With HSE06, we obtain for rhombohedral B4Al3NP6 in R3m a calculated smallest direct gap of 1.026 eV.
Calculations on cubic ZnRh2Ta in Fm-3m with WC yield a calculated band gap of 0.00 eV.
With WC, we obtain for rhombohedral Pt2Mo3Ta3 in R32 an energy of formation of -0.32 eV/atom.
Calculations on trigonal InLuY2Mg2 in P-3m1 (-1.5% (0001) biaxial strain) with OFR2 yield a density of states within about 0.2 eV of the Fermi level of 0.774 states/eV per atom, an energy relative to the unstrained cell of 5.338 meV/atom and a mean in-plane stress, positive in tension of -2.349 GPa.
Calculations on Cu2CdCl4 in P-42m (on the lattice of Cu2ZnCl4) with PBEsol0 yield a calculated smallest direct gap of 3.234 eV.
Calculations on LaAgPdIn in R3m with LDA yield a density of states within about 0.2 eV of the Fermi level of 0.763 states/eV per atom and a mean Fermi velocity of 3.965 10⁵ m/s.
Calculations on cubic AgPdLuMg in F-43m with SevenNet-0 (machine-learned potential) yield a lowest optical phonon at the zone centre (negative if imaginary) of 67.46 cm⁻¹.
Calculations on trigonal Sc3GaN3As in P3m1 with PBEsol (remark: doubtful: the cell is unstable against strain in DFT) yield an elastic constant C11 of 154.4 GPa, an elastic constant C12 of 91.19 GPa, an elastic constant C13 of 95.59 GPa, an elastic constant C33 of 160.3 GPa and an elastic constant C44 of -68.59 GPa.
With r2SCAN, we obtain for trigonal Al2In2AsP3 in P3m1 a density of 3.966 g/cm³, a mean distance to the nearest neighbour of 2.447 Å, a lattice constant a of 4.041 Å, a lattice constant c of 13.36 Å and a mean distance from the P site to its 4 nearest neighbours of 2.473 Å.
With PET-OMAD-S (machine-learned potential), we obtain for La2PdCu in Amm2 (remark: doubtful: it relaxed to a cell whose proportions differ from the given one's by over 8%) an energy of formation of -0.53 eV/atom.
With PBEsol, we obtain for BeHF in I212121 (-3% biaxial strain in the (100) plane) a lowest optical phonon at the zone centre (negative if imaginary) of 130.6 cm⁻¹, a mean electronic relative permittivity of 2.226 and a long-wavelength refractive index (mean over directions) of 1.492.
Calculations on orthorhombic IrTaSi2 in Pmc21 with PBEsol yield a lowest optical phonon at the zone centre (negative if imaginary) of 75.15 cm⁻¹, an electron-phonon coupling constant λ of 0.434 and an electrons' mean free path at 300 K of 4.008 nm.
With MACE-MPA-0 (machine-learned potential), we obtain for TiInSeS in R3m a lowest optical phonon at the zone centre (negative if imaginary) of 23.58 cm⁻¹.
Calculations on scheelite VLuO4 (-1.2% (110) biaxial strain) with r2SCAN yield an energy relative to the unstrained cell of 2.469 meV/atom and a mean in-plane stress, positive in tension of -2.887 GPa.
With SevenNet-0 (machine-learned potential), we obtain for rhombohedral IrKF6 in R-3m a volume of 16.1 Å³/atom.
With r2SCAN, we obtain for tetragonal W3NbPt4 in I4/mmm a volume of 15.5 Å³/atom.
With PET-OMAD-S (machine-learned potential), we obtain for rhombohedral In2B5P3As4 in R3m a volume of 16.0 Å³/atom.
Calculations on orthorhombic Zr2Na2RbCsO6 in Amm2 with MACE-MPA-0 (machine-learned potential) yield an elastic Debye temperature of 262.1 K.
Calculations on Cu2Ir in Cmcm with MACE-MPA-0 (machine-learned potential) yield a shear modulus (Hill average) of 52.14 GPa, a Young's modulus (Hill average) of 142.4 GPa, a Poisson's ratio (Hill average) of 0.366, a longitudinal speed of sound in a polycrystal of 4.244 km/s, a transverse speed of sound in a polycrystal of 1.952 km/s and an elastic Debye temperature of 279.1 K.
With HSE06, we obtain for orthorhombic AlMoTi2 in Ama2 a volume of 16.0 Å³/atom.
Calculations on tetragonal PtMoNb2 in P4/mmm with HSE06 yield a density of states within about 0.2 eV of the Fermi level of 0.744 states/eV per atom and a mean Fermi velocity of 4.631 10⁵ m/s.
Calculations on tetragonal CdAs2 in I4122 (-0.8% [110] uniaxial strain) with PET-OMat-S (machine-learned potential) yield an energy relative to the unstrained cell of 0.245 meV/atom and a uniaxial stress, positive in tension of -0.366 GPa.
With PBEsol+U+D3(BJ)-ATM, we obtain for BeZn2S3 in P3m1 (at 1 GPa) a volume of 17.1 Å³/atom.
With PBEsol, we obtain for cubic perovskite CaCsBr3 in Pm-3m (+1% [001] uniaxial strain) (remark: without LO-TO splitting) a top optical phonon of 209 cm-1.